β-magnesium molybdate [C2/m] by r2SCAN meta-GGA => density 3.81 g/cm³, energy above competing phases -46 meV/atom, cohesive energy 5.61 eV/atom
Sr2Pt2Al [Ibam] by r2SCAN meta-GGA => density 7.38 g/cm³, cohesive energy 4.56 eV/atom, states at Fermi level 0.296 per eV per atom
CsLaO2 [R-3m] by r2SCAN meta-GGA => bulk modulus 71 GPa
chalcopyrite zinc silicon diarsenide by HSEsol => calculated band gap 1.66 eV; vs experimental value: band gap 1.7 eV (chalcopyrite, 298 K)
Nb3RuPtB4 [Pmmn], (107) facet by DFT (PBEsol) => work function 4.61 eV
SrZn3Ti4O12 [Im-3] by r2SCAN meta-GGA => net magnetic moment 0.00 μB/atom
Fe11B3 [Fm-3m] by r2SCAN meta-GGA => density 7.18 g/cm³, energy above competing phases 87 meV/atom, cohesive energy 5.06 eV/atom, states at Fermi level 0.56 per eV per atom
YNbN2 [P63/mmc], (0001) facet by r2SCAN meta-GGA => surface energy 2.68 J/m2